First-principles data

Within LDA, cubic perovskite LaCuO3 (initialized in Pm-3m symmetry) (remark: doubtful: it includes the strain energy of another functional's geometry) is found to have an E − E(R-3c) of 10.65 meV/atom. Al2O3 in #160 was studied in PBE (remark: doubtful: it includes the strain energy of another functional's geometry), where its E − E(R-3c) equals 98.74 meV/atom. LaFeO3 in #221 was studied in PBE (remark: doubtful: it includes the strain energy of another functional's geometry), where its E − E(R-3c) equals 28.90 meV/atom. AlCl3 in #150 was studied in PBE, where its E − E(R-3c) equals 80.75 meV/atom.